Simulation summary

Formula & Space group & Theory & Stiffness matrix element C$_{11}$ [GPa] & Stiffness matrix element C$_{12}$ [GPa] & Stiffness matrix element C$_{13}$ [GPa] & Stiffness matrix element C$_{22}$ [GPa] & Stiffness matrix element C$_{23}$ [GPa] & Stiffness matrix element C$_{33}$ [GPa] \\
\hline
Zn$_{2}$Pd & C2/c & r²SCAN & 231 & 104 & 63.6 & 214 & 109 & 250 \\